Task: estimate the HSE06+D3(BJ) result for Sn2Pt3S5Se5 [P3m1] (on the lattice of Ti2Pt3S5Se5).
Answer: theoretical VBM–CBM gap 0.33 eV

Task: estimate the revTPSS result for LiZrRhPb [F-43m].
Answer: ΔHf -0.53 eV atom⁻¹

Q: What does DFT-HSE06 give for TiMoZrHfO8 [P222]?
A: The maximum local spin moment is 1.229 μB.

Task: estimate the PET-MAD-S 1.6 (machine-learned potential) result for ordered Sn0.5Si0.5C7 [R3m] (remark: without LO-TO splitting).
Answer: highest-frequency Γ mode without LO–TO splitting 1287 cm^-1

Q: What does DFT-r2SCAN give for Ga4InP2As3 [Imm2] (-4.5% biaxial strain in the (001) plane)?
A: The volume per atom is 21.6 Å^3/atom.

Task: estimate the MS-PBEl result for hafnium selenide (HfSe2) [R-3m] (remark: doubtful: it includes the strain energy of another functional's geometry).
Answer: ΔHf -1.33 eV atom⁻¹

Q: What does DFT-r2SCAN give for NiAl2 [C2/m] (+1.5% biaxial strain in the (100) plane)?
A: The longest Ni bond length in the first coordination shell is 2.907 Å and the out-of-plane strain normal to (100) is -0.812 %.

Q: What does rev-vdW-DF2 give for intermetallic Y6Cu4AgAu [I4/mmm] (remark: doubtful: it includes the strain energy of another functional's geometry)?
A: The ΔHf is -0.40 eV atom⁻¹.

Task: estimate the DFT-PBEsol result for Ca3Mn2CoRu3Sb6 [F222] (remark: doubtful).
Answer: volumetric mass density 7.055 g/cm³, average distance from each atom to its closest neighbor 2.683 Å, a-axis lattice constant 5.980 Å, lattice constant b 11.60 Å, c lattice constant 17.95 Å and mean distance between the Sb site and its first-shell neighbors 2.613 Å

Task: estimate the DFT-r2SCAN result for ScNaCs2Cl6 double perovskite (+1% biaxial strain in the (001) plane) (remark: doubtful).
Answer: hole effective mass (harmonic mean over directions) 1.812 m_0

Q: What does PBEsol+DMFT give for vanadium aluminum nitride (V2AlN) [P63/mmc] (on the lattice of Ti2AlN)?
A: The largest screened d-shell local moment in the paramagnetic phase is 0.336 μB, the maximum equal-time d-shell moment is 1.897 μB and the m*/m_band is 1.413.

Task: estimate the DFT-r2SCAN result for PtCu5Al4 [P3m1] (-3.6% biaxial strain in the (0001) plane).
Answer: a-axis lattice constant 2.614 Å, c lattice constant 21.78 Å, volumetric mass density 7.998 g/cm³, average distance from each atom to its closest neighbor 2.564 Å, distance from aluminum to the closest atom in its first coordination shell 2.537 Å and longest Al bond length in the first coordination shell 2.897 Å